Calculated properties

* Al3Cu3Ag2 in R32: PBEsol volume 14.2 Å^3/atom
* TiYSe in P4/nmm: r2SCAN calculated density 5.259 g/cm^3, average nearest-neighbour interatomic distance 2.762 Å, a 3.891 Å, c-axis lattice parameter 8.999 Å, ⟨d⟩ from the Se site to its 6 NNs 2.854 Å
* LiPd2Ni9 in P-3m1, on the lattice of LiPd2Cu9: LDA (VWN) electronic density of states near the Fermi level (within about 0.4 eV) 1.518 states/eV per atom, spin polarization near the Fermi level -56.63 %, maximum spin magnetic moment on a single atom 0.635 μB
* CuCs5SbAs in R3m: PBEsol lowest zone-center optical phonon frequency (negative if imaginary) 30.19 1/cm